First-principles data

With r2SCAN+rVV10, we obtain for C15H11ClO (P-1) an elastic shear modulus of 5.3 GPa, a Young's modulus (Y) of 13.9 GPa, a Poisson's ratio ν of 0.32, a volumetric mass density of 1.46 g/cm^3, a bulk modulus −V(∂P/∂V) of 12.0 GPa and a universal anisotropy index (5G_V/G_R + K_V/K_R − 6) of 4.2. Calculations on Ca3Al2Si2 (Immm) with r²SCAN yield an elastic shear modulus of 38.7 GPa, a Young's modulus (Y) of 93.3 GPa, a Poisson's ratio ν of 0.21, a volumetric mass density of 2.23 g/cm^3, a bulk modulus −V(∂P/∂V) of 51.4 GPa and a universal anisotropy index (5G_V/G_R + K_V/K_R − 6) of 0.27. With r²SCAN, we obtain for CaMn2Si2 (I4/mmm) an elastic shear modulus of 58.6 GPa, a Young's modulus (Y) of 138 GPa, a Poisson's ratio ν of 0.18, a volumetric mass density of 3.89 g/cm^3, a bulk modulus −V(∂P/∂V) of 70.3 GPa and a universal anisotropy index (5G_V/G_R + K_V/K_R − 6) of 0.09. Calculations on YHfAg6 (Pmm2) with r²SCAN yield an elastic shear modulus of 34.8 GPa, a Young's modulus (Y) of 93.7 GPa, a Poisson's ratio ν of 0.35, a volumetric mass density of 10 g/cm^3, a bulk modulus −V(∂P/∂V) of 102 GPa and a universal anisotropy index (5G_V/G_R + K_V/K_R − 6) of 0.35.